Computed values

Task: estimate the r2SCAN+U+rVV10 result for monoclinic CuZn(OH)3Cl (P2_1/m).
Answer: NN O–H separation 0.97 Å, NN Cu–O separation 1.95 Å, NN Zn–O separation 2.07 Å and NN H–Cl separation 2.32 Å

Task: estimate the r2SCAN+U result for tetragonal Rb2FeIF6 (I4/mmm).
Answer: NN Fe–F separation 1.89 Å, NN I–F separation 2.11 Å and NN Rb–F separation 3.31 Å

Q: What does r2SCAN give for monoclinic Ba5Ca (C2/m)?
A: The NN Ba–Ca separation is 4.18 Å and the minimum Ba–Ba interatomic distance is 4.32 Å.

Q: What does r2SCAN+rVV10 give for monoclinic Tl6Br3ClF2 (C2/m)?
A: The NN Tl–F separation is 2.73 Å, the NN Tl–Cl separation is 3.09 Å and the NN Tl–Br separation is 3.13 Å.

Task: estimate the r2SCAN result for trigonal CaPbCr2O8 (P-3m1).
Answer: NN Cr–O separation 1.60 Å, NN Ca–O separation 2.33 Å and NN Pb–O separation 2.60 Å

Q: What does r2SCAN give for cubic Na3AlP3O9N (P2_13)?
A: The NN P–O separation is 1.50 Å, the NN P–N separation is 1.71 Å, the NN Al–O separation is 1.89 Å and the NN Na–O separation is 2.32 Å.

Task: estimate the r2SCAN+rVV10 result for monoclinic PdTe2Se2 (C2/m).
Answer: NN Te–Se separation 2.48 Å and NN Pd–Se separation 2.53 Å

Task: estimate the r2SCAN result for orthorhombic Y2MgFe2 (Cmmm).
Answer: minimum Fe–Fe interatomic distance 2.41 Å, NN Y–Fe separation 2.94 Å and NN Mg–Fe separation 2.99 Å

Task: estimate the r2SCAN result for orthorhombic DyZn3 (Pnma).
Answer: minimum Zn–Zn interatomic distance 2.54 Å and NN Dy–Zn separation 2.96 Å

Task: estimate the r2SCAN result for tetragonal Ca10Sb4O3 (I4/mmm).
Answer: NN Ca–O separation 2.33 Å and NN Ca–Sb separation 3.17 Å

Q: What does r2SCAN give for orthorhombic LaPd2Zn (Pnma)?
A: The NN Pd–Zn separation is 2.58 Å and the NN La–Pd separation is 3.08 Å.

Task: estimate the r2SCAN result for trigonal SrCaMg2Sn2 (P-3m1).
Answer: NN Mg–Sn separation 2.87 Å, NN Ca–Mg separation 3.24 Å and NN Sr–Sn separation 3.58 Å

Task: estimate the r2SCAN result for monoclinic Cu7Au3Al4 (C2/m).
Answer: minimum Cu–Cu interatomic distance 2.44 Å, NN Cu–Al separation 2.47 Å, NN Cu–Au separation 2.61 Å and NN Au–Al separation 2.69 Å

Task: estimate the r2SCAN+rVV10 result for Ba2USe2S2 (I4/mmm).
Answer: NN U–S separation 2.60 Å, NN U–Se separation 2.81 Å and NN Ba–Se separation 3.17 Å

Q: What does r2SCAN give for orthorhombic Cu6Au5Zn (Immm)?
A: The NN Cu–Au separation is 2.62 Å and the NN Cu–Zn separation is 2.67 Å.

Q: What does r2SCAN give for Sc6Mg5In (Cmmm)?
A: The NN Sc–Mg separation is 3.07 Å and the NN Sc–In separation is 3.10 Å.

Task: estimate the r2SCAN result for cubic CuHf2S4 (Fd-3m).
Answer: NN Cu–S separation 2.27 Å and NN Hf–S separation 2.56 Å

Q: What does r2SCAN give for tetragonal SrMg4Au2 (P4_2/mnm)?
A: The NN Mg–Au separation is 2.80 Å and the NN Sr–Au separation is 3.35 Å.

Task: estimate the r2SCAN+rVV10 result for rhombohedral NpOBr (R-3m).
Answer: NN Np–O separation 2.36 Å and NN Np–Br separation 3.03 Å

Q: What does r2SCAN give for tetragonal BaAg4Zn2 (I4/mmm)?
A: The minimum Zn–Zn interatomic distance is 2.73 Å, the minimum Ag–Ag interatomic distance is 2.80 Å and the NN Ba–Ag separation is 3.12 Å.

Task: estimate the r2SCAN result for MgTi4GaC2 (P-6m2).
Answer: NN Ti–C separation 2.10 Å, NN Ti–Ga separation 2.83 Å and minimum Mg–Mg interatomic distance 3.08 Å

Q: What does r2SCAN give for tetragonal YPdBC (P4/nmm)?
A: The NN B–C separation is 1.47 Å, the NN Pd–B separation is 2.25 Å and the NN Y–C separation is 2.40 Å.

Task: estimate the r2SCAN result for hexagonal Zr6BBi2 (P-62m).
Answer: NN Zr–B separation 2.57 Å and NN Zr–Bi separation 3.04 Å

Q: What does r2SCAN give for LaCo2Zn9 (I41/amd)?
A: The NN Co–Zn separation is 2.49 Å and the NN La–Zn separation is 3.27 Å.